Ca2CdSbP (Cmc21)
functional: r2SCAN+rVV10
shortest Cd–P distance: 2.66 Å
shortest Cd–Sb distance: 2.78 Å
shortest Ca–P distance: 2.98 Å

ZnCu2Ni2 (C2/m)
functional: DFT-r2SCAN
Ni 3d orbital occupancy per atom: 9.0
centre of gravity of the occupied Ni 3d states with respect to the Fermi energy: -1.56 eV
Cu 3d orbital occupancy per atom: 9.8
centre of gravity of the occupied Cu 3d states with respect to the Fermi energy: -3.18 eV
Zn 3d orbital occupancy per atom: 10
centre of gravity of the occupied Zn 3d states with respect to the Fermi energy: -7.51 eV

Y6Bi3SbTe2 (C2/m)
functional: r2SCAN+rVV10
centre of gravity of the occupied Sb 5s states with respect to the Fermi energy: -9.89 eV
Sb 5p orbital occupancy per atom: 3.9
centre of gravity of the occupied Sb 5p states with respect to the Fermi energy: -2.99 eV
Te 5s orbital occupancy per atom: 1.6
centre of gravity of the occupied Te 5s states with respect to the Fermi energy: -12.74 eV
Te 5p orbital occupancy per atom: 4.6

Mg9SrBa2 (R-3m)
functional: DFT-r2SCAN
elastic shear modulus: 13.0 GPa
tensile modulus: 33.5 GPa
negative ratio of transverse to axial strain: 0.29
volumetric mass density: 2.59 g/cm³
bulk modulus B: 26.0 GPa
universal anisotropy index A^U: 0.07

Cu2YCaSi4 (Amm2)
functional: DFT-r2SCAN
D(EF): 0.24 per eV per atom

Ra2La2Cu2Ti2O11 (P4/mmm)
functional: r2SCAN+U
average volume of radium atoms by Bader partitioning: 24.3 Å3
average volume of lanthanum atoms by Bader partitioning: 17.2 Å3
average volume of copper atoms by Bader partitioning: 10.4 Å3
average volume of titanium atoms by Bader partitioning: 6.7 Å3
average volume of oxygen atoms by Bader partitioning: 12.3 Å3

Ni7Ba2F18 (P-1)
functional: r2SCAN+U
elastic constant C11: 138 GPa
elastic constant C12: 63.2 GPa
elastic constant C13: 59.0 GPa
elastic constant C22: 141 GPa
elastic constant C23: 60.0 GPa
elastic constant C33: 120 GPa

NbVPd2 (P4/mmm)
functional: DFT-r2SCAN
Nb-site Vzz: -1.31 ×10²¹ V/m²
Nb-site field-gradient asymmetry parameter: 0.00
abs(CQ) for Nb: 10.1 MHz
highest-frequency Nb NQR line: 1.68 MHz
V-site Vzz: -0.25 ×10²¹ V/m²
V-site field-gradient asymmetry parameter: 0.00